Calculated properties

Q: What does PBEsol ΔSCF on r2SCAN+rVV10 geometries give for a surface O atom (bonded to Si, and to Hf of the adsorbate; 0.1 Å above the adsorbate-free surface's top heavy atom) beside the adsorbed product of the step O-Hf(MeCp)2(OMe)* + H2O → O-Hf(MeCp)2(OH)* + MeOH (earlier: Hf(MeCp)2Me(OMe) binds at O-H and loses Me as CH4) on α-cristobalite SiO2(101) with 4.9 Q³ silanols/nm² (coverage 0.61 per nm²) (remark: its lab check passed, but had no case like this; the product may have lower forms)?
A: The core-level O 1s binding energy (from the vacuum level of the adsorbate-free surface, calibrated to one measured line) is 536.55 eV and the core-level O 1s binding-energy shift (relative to the substrate's own line) is -1.39 eV.